LaPtSi3 (I4mm)
functional: r2SCAN
plasma frequency ω_p: 4.51 eV
Fermi velocity v_F (rms): 7.47 ×10⁵ m/s
ρ·λ: 19.6 ×10⁻¹⁶ Ω m²
lowest Drude plasma frequency: 2.75 eV
plasma frequency along the direction where it is highest: 5.17 eV
ρλ product along the best axis: 15.5 ×10⁻¹⁶ Ω m²

C30H26Co3O16 (P-1, #2)
functional: r2SCAN+rVV10 shifted to the HSE06 gap
real part of the refractive index at 589 nm with the electric field 49° off the b axis: 1.67
index of refraction at 589 nm along a principal axis tilted 5° from a: 1.81
RI at 589 nm (35° from the c axis): 1.85